Computed values

Within rev-vdW-DF2, Ge_Sc in Al3Sc(111) (Al/Sc-terminated, site depth 4.9 Å) (remark: this method missed its lab check on pure metals) is found to have a formation energy of substitutional Ge on the Sc site (referenced to the elemental solids) of 2.97 eV.
the gas-phase dissociative electron attachment e⁻ + C2H5F → CH2F⁻ + CH3 (parent molecule: fluoroethane) was studied in r2SCAN-D4//ωB97X-D3(BJ) (remark: not checked against measurements), where its thermodynamic energy threshold E_thr at 0 K equals 3.58 eV.
Within LAK ΔSCF on r2SCAN geometries, a Ga atom (neighbours O at 1.86, 1.90, 1.94 and 2.10 Å; H at 1.67 Å; nearest metal Ga at 2.99 Å; 1.67 Å from the defect) at an O vacancy holding two H (charge +2; as one H on metal and a hydroxyl; the missing O was bonded to 1 In and 2 Ga; nearest metals Ga at 1.6 Å, Ga at 2.0 Å, In at 2.6 Å, Ga at 3.2 Å and Ga at 3.3 Å) in amorphous In-Ga-Zn oxide (In:Ga:Zn = 1:4:1) (remark: not checked against measurements; a learned potential made the glass; without the cell's charged background, about 0.2 eV higher per unit of positive charge) is found to have a Ga 2p core-level binding energy shift relative to the Ga average in the defect-free film of 0.00 eV.
Within r2SCAN with HSE06 band edges, the P_O defect in rutile GeO2 (remark: this method missed its lab check on levels) is found to have a ZPL (h⁺ capture at q = -1) of 3.56 eV, a relaxation energy for hole capture in charge state -1 of 1.02 eV, an average vibrational quantum for hole capture by a center of charge -1 of 64 meV, a Huang–Rhys factor S (lower bound, hole capture, q = -1) of 16.0, a classical barrier for nonradiative hole capture in charge state -1 of 1.58 eV and a PL FWHM (300 K, hole capture, initial charge -1) of 0.66 eV.
TiAl (No. 123) (L10 structure, in tension along [001], other stresses relaxed) was studied in RPBE, where its tensile stress (true) at 15% extension equals 15.9 GPa and its tensile stress (true) at 17.5% extension equals 18.4 GPa.
Within HSE06 on r2SCAN geometries, an O atom (neighbours Ga at 1.81 Å (which has 2 O), Zn at 1.95 Å (4 O), Zn at 1.96 Å (4 O); 2.84 Å from the defect) at an O vacancy holding one H (charge -1; as H on metal; the missing O was bonded to 2 Ga and 1 Zn; nearest metals Ga at 1.7 Å, Ga at 1.8 Å, Zn at 3.1 Å, Zn at 3.3 Å and In at 3.4 Å) in amorphous InGaZnO4 of low density (5.24 g/cm³) (remark: such values missed their lab check; a learned potential made the glass; metals trap two of the electrons, and in HSE06 such forms are almost never as stable as charge +1) is found to have a ¹⁷O quadrupole coupling C_Q (eQV_zz/h) of -4.39 MHz and a ηQ of 0.65.
Within r2SCAN+rVV10, the etch step (*Si)2(*SiCl)SiCl → (*Si)2SiCl2 + *Si (Cl moving from its neighbour; once the site has reacted with 1 Cl2) on dimer-reconstructed clean (100) surface of silicon, p(2×2) with buckled dimers (surface area of 1.18 nm² per cell) (remark: the product is barely a minimum) is found to have a bond distance of the new Si–Cl bond in the final state of 2.13 Å.
Within rev-vdW-DF2, NH on W(110) is found to have a minimum bond length from adsorbed-species nitrogen to surface tungsten of 2.11 Å and a N-H bond length of the adsorbed species of 1.02 Å.